We ran RPA@r2SCAN on Al2InSbAs2 [Immm, #71] (remark: doubtful: it includes the strain energy of another functional's geometry) and found that its formation energy is -0.13 eV per atom.
When Zn2CdS2Se [R3m, #160] is calculated with GGA-PBEsol, the mean atomic volume is 21.9 Å³/atom.
When CuPd2Hf [I4/mmm, #139] is calculated with PET-OMat-S (machine-learned potential), the polycrystalline shear modulus in the Voigt-Reuss-Hill approximation is 65.23 GPa, the VRH-averaged elastic modulus E is 172.6 GPa, the elastic tensor component C11 is 209.0 GPa, the elastic tensor component C12 is 150.7 GPa, the elastic tensor component C13 is 126.3 GPa and the elastic tensor component C33 is 239.1 GPa.
We ran mBEEF on BiAgO2 [C2/m, #12] and found that its formation energy is -0.87 eV per atom.
When PbMgSSe [C2/m] is calculated with r²SCAN, the orientationally averaged effective hole mass (harmonic average) is 0.551 m₀.
When IrRhAl4 [C2/m] is calculated with MS0, the formation energy is -0.84 eV per atom.
We ran DD-RSH-CAM on SiS2 [P42/nmc] (on the lattice of GeS2) and found that its calculated E_gap is 3.17 eV.
We ran LDA on LiScC [F-43m] and found that its orientationally averaged effective hole mass (harmonic average) is 0.920 m₀, its polycrystalline shear modulus in the Voigt-Reuss-Hill approximation is 70.52 GPa, its VRH-averaged elastic modulus E is 176.9 GPa, its elastic tensor component C11 is 273.6 GPa and its elastic tensor component C12 is 43.10 GPa.
When GaCuNb4 [I422, #97] is calculated with HSE, the calculated E_gap is 0.00 eV.
When BTaO4 [F-43m, #216] is calculated with GGA-PBEsol, the lowest zone-center optical phonon frequency (negative if imaginary) is 39.69 1/cm, the mean clamped-ion dielectric constant is 2.659, the long-wavelength refractive index n∞ averaged over polarisation directions is 1.631 and the birefringence n∥ − n⊥ relative to the optic axis is 0.000.
We ran GGA-PBEsol on ordered In0.5Al0.5N [P3m1, #156] (under biaxial strain of +1% in the (11-20) plane, other dimensions fixed) and found that its energy relative to the unstrained structure is 3.038 meV atom⁻¹ and its average in-plane stress (σxx + σyy)/2 (tensile > 0) is 3.783 GPa.
When Sc6O [P-31m, #162] (-4.5% [0001] uniaxial strain) is calculated with GGA-PBEsol (remark: without LO-TO splitting), the highest phonon wavenumber at q = 0 (without LO–TO splitting) is 390 1/cm.
When ZrSSe [P21/m, #11] (biaxially strained by -1.5% in the (100) plane) is calculated with QSGW, the calculated minimum vertical band gap is 1.620 eV.
We ran HSE on MoNb3W4 [Cm, #8] (under biaxial strain of +1.5% in the (001) plane, other dimensions fixed) and found that its calculated E_gap is 0.00 eV.
When Pt2NbMn [P4/mmm, #123] is calculated with MS-B86bl, the magnetic moment is 0.48 μB/atom.
When Th4N4BrCl3 [I4mm] is calculated with r²SCAN, the mean clamped-ion dielectric constant is 5.518, the long-wavelength refractive index n∞ averaged over polarisation directions is 2.349 and the birefringence n∥ − n⊥ relative to the optic axis is -0.185.
We ran HSE on ordered PbHg0.5Zn0.5S2 [P3m1, #156] (using the Cd2HgZnS4 cell parameters) and found that its mean nearest-neighbour distance is 2.469 Å and its average Pb-site bond length (4 nearest neighbors) is 2.680 Å.
When Ruddlesden-Popper barium orthostannate (+1.5% [100] uniaxial strain) is calculated with evGW0@r2SCAN, the calculated E_gap is 4.74 eV.
When ordered HgS0.25Se0.25Te0.5 [P-42m, #111] (using the Cd4SSeTe2 cell parameters) is calculated with HSE, the calculated E_gap is 0.00 eV.
When HfZr2TiN2 [Amm2] is calculated with GGA-PBEsol, the mean atomic volume is 14.6 Å³/atom.
We ran r²SCAN on Rb2VF4 [I4/mmm] and found that its maximum atom-resolved spin moment is 2.413 Bohr magnetons.
When Ga3RhLa [I4mm, #107] (using the LaRhSi3 cell parameters) is calculated with HSE (remark: without LO-TO splitting), the highest phonon wavenumber at q = 0 (without LO–TO splitting) is 287 1/cm.
We ran r²SCAN on Zn2Pt4ScYSr2 [C222, #21] and found that its mean Y–neighbor distance (8 nearest neighbors) is 2.896 Å.
When IrCdLiH6 [F-43m, #216] is calculated with revTPSS, the mean atomic volume is 8.6 Å³/atom.